Calculated properties

kesterite Ag$_{2}$GeS$_{4}$Zn (I$\bar{4}$, tetragonal)
functional: r2SCAN
u$_{rms}$,∥c(Ag, 298 K): 0.179 angstrom
298 K rms displacement ⟨u_⊥c²⟩^(1/2) of silver atoms: 0.170 angstrom
u$_{rms}$,∥c(Zn, 298 K): 0.125 angstrom
298 K rms displacement ⟨u_⊥c²⟩^(1/2) of zinc atoms: 0.124 angstrom
u$_{rms}$,∥c(Ge, 298 K): 0.101 angstrom
298 K rms displacement ⟨u_⊥c²⟩^(1/2) of germanium atoms: 0.099 angstrom